r2SCAN+rVV10 predicts that cubic MgAg(110) on top of cubic calcium oxide (100), coincidence cell 2 (remark: this method failed a lab check: work of separation) has a work of separation (WoS) of 0.667 J m⁻².
a dielectric-dependent hybrid with spin–orbit coupling predicts that the BiAlO3/sodium antimonate heterojunction, (001) orientation, at the in-plane lattice constant of NdGaO3 has a valence band step from NaSbO3 to BiAlO3 of 1.30 eV, a computed E_g(BiAlO3) of 2.88 eV and a computed E_g(NaSbO3) of 3.60 eV.
DFT-r2SCAN gives hexagonal Ta4Ni3B2(11-21) (P-62m) a γ_surf of 2.14 J m⁻².
r2SCAN+rVV10 gives bcc tungsten(100) on top of hexagonal aluminum nitride (10-10), coincidence cell 2 (remark: this method failed a lab check: work of separation) a work of separation (WoS) of 3.26 J m⁻².
r2SCAN with hybrid band edges gives an amorphous HfO1.22N0.52/gallium nitride stack (remark: a learned potential made the glass) a valence band step from HfO1.22N0.52 to GaN of 0.183 eV.
r2SCAN+rVV10 predicts that fcc silver(100) on top of cubic barium stannate (100) (remark: this method failed a lab check: work of separation) has a work of separation (WoS) of 1.37 J m⁻².
r2SCAN+rVV10 with HSE06 band edges gives Fm-3m TaN(100) on P4/nmm LaOCl(001) (remark: this method failed a lab check: a barrier's change between two metals on one substrate) an n-type Schottky barrier height of 0.623 eV and a p-type Schottky barrier height of 4.98 eV.
DFT-r2SCAN gives the silver/amorphous silica interface (remark: a learned potential made the glass) an effective work function of 3.98 eV, a vacuum work function of the separated metal slab of 4.03 eV and an unrelaxed W_sep of 0.238 J m⁻².
DFT-r2SCAN predicts that tetragonal Li2ZnBe3B2O8 (P-4) has a ΔH_f of -2.55 eV/atom.
r2SCAN+rVV10 with HSE06 band edges gives Pnma TiSi(210) on P42/mnm MgSb2O6(101) (remark: this method failed a lab check: a barrier's change between two metals on one substrate) an n-type Schottky barrier height of 0.594 eV and a p-type Schottky barrier height of 2.68 eV.
r2SCAN+rVV10 with HSE06 band edges gives tetragonal CdZnTe2(100) [zincblende (110)] grown on cubic boron phosphide (110) a valence band step from BP to CdZnTe2 of -0.134 eV and a conduction band step from BP to CdZnTe2 of -0.555 eV.
DFT-r2SCAN gives a trichromium silicide contact on zinc sulfide (001) an interfacial energy σ of 1.86 J m⁻².